BaYAgSe3 (Cmcm), valence-band holes by r2SCAN + spin-orbit coupling → highest power factor over relaxation time (300 K) 4.7 ×10¹⁰ W/(m K² s), highest power factor over relaxation time (600 K) 14 ×10¹⁰ W/(m K² s), highest power factor over relaxation time (900 K) 24 ×10¹⁰ W/(m K² s)
Sr3InP3 (Pnma), holes by r2SCAN + spin-orbit coupling (remark: The undoped crystal's own electrons and holes change the coefficient by 10 μV/K or more up to 10¹⁸ per cm³ at 900 K, and the second set's often at heavier doping and lower temperature too. Those values hang on the gap, and on giving electrons and holes the same relaxation time. r2SCAN usually makes a gap too narrow. HSE06 gives these bands a gap of 1.42 eV) → highest power factor over relaxation time (300 K) 4.2 ×10¹⁰ W/(m K² s), highest power factor over relaxation time (600 K) 11 ×10¹⁰ W/(m K² s), highest power factor over relaxation time (900 K) 21 ×10¹⁰ W/(m K² s)
Cu2ZnSiSeS3 (Cm), valence-band holes by r2SCAN + spin-orbit coupling → highest power factor over relaxation time (with a coefficient of at least 100 microvolt per K, 300 K) 19 ×10¹⁰ W/(m K² s)
Ag2Ti4O9 (C2/m), negative charge carriers (e⁻) by r2SCAN + spin-orbit coupling → highest power factor over relaxation time (300 K) 6.0 ×10¹⁰ W/(m K² s), highest power factor over relaxation time (600 K) 7.4 ×10¹⁰ W/(m K² s), highest power factor over relaxation time (900 K) 8.1 ×10¹⁰ W/(m K² s)
In7Te10 (R32), negative charge carriers (e⁻) by r2SCAN + spin-orbit coupling (remark: The undoped crystal's own electrons and holes change the coefficient by 10 μV/K or more up to 10¹⁸ per cm³ at 900 K, and the second set's often at heavier doping and lower temperature too. Those values hang on the gap, and on giving electrons and holes the same relaxation time. r2SCAN usually makes a gap too narrow. In the DFT code and without spin-orbit coupling, HSE06 gives these bands a gap of 1.72 eV) → highest power factor over relaxation time (300 K) 11 ×10¹⁰ W/(m K² s), highest power factor over relaxation time (600 K) 14 ×10¹⁰ W/(m K² s), highest power factor over relaxation time (900 K) 14 ×10¹⁰ W/(m K² s)
BaAl2Te4 (Cccm), negative charge carriers (e⁻) by r2SCAN + spin-orbit coupling → highest power factor over relaxation time (300 K) 2.3 ×10¹⁰ W/(m K² s), highest power factor over relaxation time (600 K) 6.5 ×10¹⁰ W/(m K² s), highest power factor over relaxation time (900 K) 12 ×10¹⁰ W/(m K² s)
BaSe2O5 (P21/c), holes by HSE06 + spin-orbit coupling (remark: The holes are so heavy that they may hop rather than move in bands, which the calculation assumes) → highest power factor over relaxation time (300 K) 10 ×10¹⁰ W/(m K² s), highest power factor over relaxation time (600 K) 18 ×10¹⁰ W/(m K² s), highest power factor over relaxation time (900 K) 23 ×10¹⁰ W/(m K² s)
BaHfV2O8 (P-3m1), valence-band holes by HSE06 + spin-orbit coupling → highest power factor over relaxation time (300 K) 8.0 ×10¹⁰ W/(m K² s), highest power factor over relaxation time (600 K) 22 ×10¹⁰ W/(m K² s), highest power factor over relaxation time (900 K) 33 ×10¹⁰ W/(m K² s)